Simulation summary

We ran DFT-r2SCAN on MoInO4 (I4_1md, #109) and found that its net moment is 0.17 μB per atom.
When RbCoF6 (R-3m, #166) (cell parameters taken from RbIrF6) is calculated with DFT-PBEsol, the net moment is 0.25 μB per atom.
We ran DFT-PBEsol on Nb2Ti2CN3 (Pm, #6) (cell parameters taken from Nb2W2CN3) and found that its net moment is 0.09 μB per atom.
We ran vdW-DF-cx on Hf2VS2Se3Te (Cm) and found that its net moment is 0.14 μB per atom.